Q: What does r²SCAN+rVV10 give for the band of the C-H stretch of CH bonded to two C and Ru (5 modes per cell) at the reacting site before the step O-Ru(C5H5)* + H2O → O-Ru(OH)* + CpH (earlier: RuCp2 binds at O-H and loses Cp as CpH) on α-cristobalite SiO2(101) with 4.9 single silanols per nm² (1.6 nm² cell) (remark: such values missed their lab check in r2SCAN+rVV10)?
A: The intensity-weighted centroid of the harmonic frequencies is 3210 cm-1, the 0→1 transition wavenumber (Morse oscillator estimate) is 3084 cm-1 and the harmonic vibrational frequency upon H-to-D isotopic substitution is 2379 cm-1.